Computed values

## In3 Sr1 [Cmcm]
r2SCAN results
reflection dip wavelength λ_dip: 460 nm
reflectivity at the dip: 63 %

## Ga1 Ir1 Mn1 Zn1 [F-43m]
r2SCAN results
reflection dip wavelength λ_dip: 410 nm
reflectivity at the dip: 34 %

## Pr2 Sn1 Zn5 [Cmcm]
r2SCAN results
reflection dip wavelength λ_dip: 600 nm
reflectivity at the dip: 48 %

## Ag2 Sn2 Sr1 [I4/mmm]
r2SCAN results
reflection dip wavelength λ_dip: 480 nm
reflectivity at the dip: 41 %

## Pd6 Sc5 Zr1 [Immm]
r2SCAN results
reflection dip wavelength λ_dip: 440 nm
reflectivity at the dip: 22 %

## alpha-hafnium
r2SCAN results
reflection dip wavelength λ_dip: 740 nm
reflectivity at the dip: 52 %

## Hf2 Si2 Zn1 [C2/m]
r2SCAN results
reflection dip wavelength λ_dip: 390 nm
reflectivity at the dip: 46 %

## La6 S2 Se1 Te3 [C2/m]
r2SCAN+rVV10 results
reflection dip wavelength λ_dip: 510 nm
reflectivity at the dip: 15 %

## B2 YTl
r2SCAN results
reflection dip wavelength λ_dip: 740 nm
reflectivity at the dip: 59 %

## Fe5Al3 [Im-3m]
r2SCAN results
reflection dip wavelength λ_dip: 440 nm
reflectivity at the dip: 43 %

## Mg1 O6 Sb1 Sr2 [R-3]
r2SCAN results
reflection dip wavelength λ_dip: 650 nm
reflectivity at the dip: 1 %

## Hf3 Sc1 [Pmm2]
r2SCAN results
reflection dip wavelength λ_dip: 650 nm
reflectivity at the dip: 48 %

## U2CoC2H [Immm]
r2SCAN results
reflection dip wavelength λ_dip: 560 nm
reflectivity at the dip: 43 %

## Ce2 H2 Pb1 [I4/mmm]
r2SCAN results
reflection dip wavelength λ_dip: 660 nm
reflectivity at the dip: 46 %

## Sc2ZnSn2 [P4/mbm]
r2SCAN results
reflection dip wavelength λ_dip: 720 nm
reflectivity at the dip: 50 %

## SrMgAgSn2 [I-4m2]
r2SCAN results
reflection dip wavelength λ_dip: 410 nm
reflectivity at the dip: 42 %

## Ga4 Ir1 Rh3 [P4/mmm]
r2SCAN results
reflection dip wavelength λ_dip: 670 nm
reflectivity at the dip: 44 %

## PdAuBi [I4mm]
r2SCAN results
reflection dip wavelength λ_dip: 600 nm
reflectivity at the dip: 55 %

## Mn6 Ni1 Pt1 [P4/mmm]
r2SCAN results
reflection dip wavelength λ_dip: 650 nm
reflectivity at the dip: 50 %

## Ag1 Br3 Li1 [Cc]
r2SCAN+rVV10 results
reflection dip wavelength λ_dip: 400 nm
reflectivity at the dip: 3 %

## Ag3 Mg2 Zn1 [Cmmm]
r2SCAN results
reflection dip wavelength λ_dip: 580 nm
reflectivity at the dip: 60 %

## Co2 Ta2 Zn1 [P4/mbm]
r2SCAN results
reflection dip wavelength λ_dip: 670 nm
reflectivity at the dip: 51 %

## Au5 Pt1 Y6 [Immm]
r2SCAN results
reflection dip wavelength λ_dip: 400 nm
reflectivity at the dip: 29 %

## Mg2TiAl5 [I4/mmm]
r2SCAN results
reflection dip wavelength λ_dip: 540 nm
reflectivity at the dip: 61 %

## Ca1 In1 Sn1 Sr1 [F-43m]
r2SCAN results
reflection dip wavelength λ_dip: 480 nm
reflectivity at the dip: 44 %

## Ca1 Rh5 Ti4 [P4/mmm]
r2SCAN results
reflection dip wavelength λ_dip: 600 nm
reflectivity at the dip: 42 %

## Ba6 N1 S1 Sn2 [Fm-3m]
r2SCAN+rVV10 results
reflection dip wavelength λ_dip: 410 nm
reflectivity at the dip: 37 %

## Ni2 Si1 Sr2 [R-3m]
r2SCAN+rVV10 results
reflection dip wavelength λ_dip: 520 nm
reflectivity at the dip: 36 %

## Cu1 Ga3 Mg3 [C2/m]
r2SCAN results
reflection dip wavelength λ_dip: 570 nm
reflectivity at the dip: 56 %

## Ag1 Ir4 Sc5 [P4/mmm]
r2SCAN results
reflection dip wavelength λ_dip: 400 nm
reflectivity at the dip: 30 %

## Ag4 Ga1 Sn3 Sr2 [P-4m2]
r2SCAN results
reflection dip wavelength λ_dip: 470 nm
reflectivity at the dip: 35 %

## Cu3 Nb1 Ni4 O12 [Im-3]
r2SCAN+U results
reflection dip wavelength λ_dip: 580 nm
reflectivity at the dip: 18 %